Computed values

Within r2SCAN+rVV10, CsRb2Sb2Br9 (P-3m1) is found to have an occupation n_5p per Sb atom of 2.2, an occupation n_4p per Br atom of 5.5 and an occupied Br 4p band centre relative to the VBM of -2.50 eV. CmTiO3 (Pnma) was studied in r2SCAN+U, where its occupation n_2p per O atom equals 4.9 and its occupied O 2p band centre relative to the VBM equals -5.01 eV. Within DFT (r2SCAN), Ce2Np2N7 (Fd-3m) is found to have an occupation n_5f per Np atom of 3.8, an occupied Np 5f band centre relative to the VBM of -1.62 eV, an occupation n_2p per N atom of 3.6 and an occupied N 2p band centre relative to the VBM of -2.33 eV. Within DFT (r2SCAN), MgPd4Bi (C2/m) is found to have an occupation n_4d per Pd atom of 9.5, a band center ε_4d − E_F of occupied Pd states of -2.60 eV, an occupation n_6s per Bi atom of 1.7, a band center ε_6s − E_F of occupied Bi states of -11.32 eV, an occupation n_6p per Bi atom of 3.3 and a band center ε_6p − E_F of occupied Bi states of -4.06 eV. K3(S2O7)(HSO4) (P21/c) was studied in DFT (r2SCAN), where its occupation n_3p per K atom equals 6.0, its occupied K 3p band centre relative to the VBM equals -10.78 eV, its occupation n_1s per H atom equals 0.4, its occupied H 1s band centre relative to the VBM equals -8.46 eV, its occupation n_3p per S atom equals 1.3 and its occupied S 3p band centre relative to the VBM equals -6.12 eV. Ba3BiIr2O9 (C2/c) was studied in DFT (r2SCAN), where its occupation n_5d per Ir atom equals 6.5, its occupied Ir 5d band centre relative to the VBM equals -4.09 eV, its occupation n_2p per O atom equals 5.0 and its occupied O 2p band centre relative to the VBM equals -3.52 eV. HfTiCo2Cu2Al2 (P-4m2) was studied in DFT (r2SCAN), where its occupation n_3d per Cu atom equals 9.6, its band center ε_3d − E_F of occupied Cu states equals -3.90 eV, its occupation n_3p per Al atom equals 2.7 and its band center ε_3p − E_F of occupied Al states equals -3.43 eV. Within DFT (r2SCAN), Y6Ga2S (P21/c) is found to have an occupation n_3p per S atom of 4.6 and a band center ε_3p − E_F of occupied S states of -5.10 eV. Within DFT (r2SCAN), SmPd2Ge (Pnma) is found to have an occupation n_5d per Sm atom of 2.0, a band center ε_5d − E_F of occupied Sm states of -2.80 eV, an occupation n_4d per Pd atom of 9.3, a band center ε_4d − E_F of occupied Pd states of -3.49 eV, an occupation n_4s per Ge atom of 1.4 and a band center ε_4s − E_F of occupied Ge states of -9.36 eV. Within DFT (r2SCAN), Ba4IrAg2 (C2/m) is found to have an occupation n_5p per Ba atom of 6.0, a band center ε_5p − E_F of occupied Ba states of -14.03 eV, an occupation n_5d per Ir atom of 8.9, a band center ε_5d − E_F of occupied Ir states of -1.68 eV, an occupation n_4d per Ag atom of 9.9 and a band center ε_4d − E_F of occupied Ag states of -4.83 eV. (NH4)2PdCl6 (P21/c) was studied in r2SCAN+rVV10, where its occupation n_3p per Cl atom equals 5.4 and its occupied Cl 3p band centre relative to the VBM equals -1.49 eV. Within r2SCAN+U, Na3Cr(AsO4)(CO3) (P21/m) is found to have an occupation n_3d per Cr atom of 4.4, an occupied Cr 3d band centre relative to the VBM of -1.69 eV, an occupation n_2p per C atom of 1.4, an occupied C 2p band centre relative to the VBM of -8.28 eV, an occupation n_4s per As atom of 0.5 and an occupied As 4s band centre relative to the VBM of -10.84 eV. Within DFT (r2SCAN), Y2IrAg (Fm-3m) is found to have an occupation n_4d per Y atom of 2.1, a band center ε_4d − E_F of occupied Y states of -2.41 eV, an occupation n_5d per Ir atom of 8.1, a band center ε_5d − E_F of occupied Ir states of -2.44 eV, an occupation n_4d per Ag atom of 9.7 and a band center ε_4d − E_F of occupied Ag states of -5.55 eV. TaCrMnGa (F-43m) was studied in DFT (r2SCAN), where its occupation n_5d per Ta atom equals 4.1, its band center ε_5d − E_F of occupied Ta states equals -2.56 eV, its occupation n_3d per Cr atom equals 5.1, its band center ε_3d − E_F of occupied Cr states equals -2.30 eV, its occupation n_3d per Mn atom equals 5.9 and its band center ε_3d − E_F of occupied Mn states equals -1.74 eV. PbBiSbO6 (P-31c) was studied in DFT (r2SCAN), where its occupation n_6p per Bi atom equals 1.2, its occupied Bi 6p band centre relative to the VBM equals -4.03 eV, its occupation n_5s per Sb atom equals 0.7, its occupied Sb 5s band centre relative to the VBM equals -8.28 eV, its occupation n_5p per Sb atom equals 1.1 and its occupied Sb 5p band centre relative to the VBM equals -4.86 eV. YAc2MoO6 (P21/c) was studied in r2SCAN+U, where its occupation n_4d per Y atom equals 1.2, its occupied Y 4d band centre relative to the VBM equals -3.80 eV, its occupation n_6d per Ac atom equals 1.1, its occupied Ac 6d band centre relative to the VBM equals -3.71 eV, its occupation n_5f per Ac atom equals 0.4 and its occupied Ac 5f band centre relative to the VBM equals -3.17 eV. La5Sc4Au4 (I4/m) was studied in DFT (r2SCAN), where its occupation n_5d per Au atom equals 9.5 and its band center ε_5d − E_F of occupied Au states equals -5.08 eV. Within DFT (r2SCAN), ScPd6Sn2 (C2/m) is found to have an occupation n_3d per Sc atom of 1.8, a band center ε_3d − E_F of occupied Sc states of -3.01 eV, an occupation n_4d per Pd atom of 9.4, a band center ε_4d − E_F of occupied Pd states of -3.17 eV, an occupation n_5s per Sn atom of 1.3 and a band center ε_5s − E_F of occupied Sn states of -8.35 eV. Within DFT (r2SCAN), TlPb2NpO8 (Cmmm) is found to have an occupation n_6s per Tl atom of 0.8, a band center ε_6s − E_F of occupied Tl states of -6.40 eV, an occupation n_6p per Tl atom of 0.7, a band center ε_6p − E_F of occupied Tl states of -4.20 eV, an occupation n_6s per Pb atom of 1.1 and a band center ε_6s − E_F of occupied Pb states of -7.75 eV. Within DFT (r2SCAN), Ba3Co4Ga4 (I-42m) is found to have an occupation n_5p per Ba atom of 5.9, a band center ε_5p − E_F of occupied Ba states of -13.49 eV, an occupation n_3d per Co atom of 7.8, a band center ε_3d − E_F of occupied Co states of -2.00 eV, an occupation n_4s per Ga atom of 1.5 and a band center ε_4s − E_F of occupied Ga states of -6.07 eV. Within DFT (r2SCAN), ordered Cd0.25Zn0.75O (P3m1) is found to have an occupation n_4d per Cd atom of 9.9, an occupied Cd 4d band centre relative to the VBM of -6.94 eV, an occupation n_3d per Zn atom of 9.9, an occupied Zn 3d band centre relative to the VBM of -4.67 eV, an occupation n_2p per O atom of 5.4 and an occupied O 2p band centre relative to the VBM of -2.88 eV. Within r2SCAN+U, Ba3Sc2PuO9 (P-3m1) is found to have an occupation n_5p per Ba atom of 5.9, an occupied Ba 5p band centre relative to the VBM of -11.29 eV, an occupation n_3d per Sc atom of 1.3, an occupied Sc 3d band centre relative to the VBM of -2.66 eV, an occupation n_6d per Pu atom of 1.7 and an occupied Pu 6d band centre relative to the VBM of -3.77 eV. C4H8N10O2 (P-1) was studied in r2SCAN+rVV10, where its occupation n_2p per N atom equals 3.4 and its occupied N 2p band centre relative to the VBM equals -5.44 eV. NiPdZnAl (P4mm) was studied in DFT (r2SCAN), where its occupation n_3d per Ni atom equals 9.0, its band center ε_3d − E_F of occupied Ni states equals -2.08 eV, its occupation n_4d per Pd atom equals 9.4, its band center ε_4d − E_F of occupied Pd states equals -3.81 eV, its occupation n_3d per Zn atom equals 10 and its band center ε_3d − E_F of occupied Zn states equals -7.55 eV.